First-principles data

GGA-PBEsol gives the band of the bend of NH bonded to Hf and Si (the higher in wavenumber of 2 such; one mode per cell) at the reacting site after the step N-H* + HfCl4 → N-HfCl3* + HCl on Si(100)-(2×1) with coadsorbed NH₂ and H (one pair per dimer, all NH₂ along one edge of the dimer row) (1.2 nm² cell) (remark: not checked against measurements; the product may have lower forms; rough, from few k-points) an infrared band strength per cell, summed over the two in-plane axes of 360 km/mol. r2SCAN+rVV10 predicts that the band of the O-H stretch of OH bonded to Hf and Si (one mode per cell) at the reacting site after the step O-H* + Hf(NEtMe)4 → O-Hf(NEtMe)3* + HNEtMe on SiO₂(101) (α-cristobalite, 4.9 single silanols/nm²) (1.6 nm² cell) (remark: not checked against measurements; the product may have lower forms) has an IR intensity per cell with the field normal to the surface of 8.0 km/mol.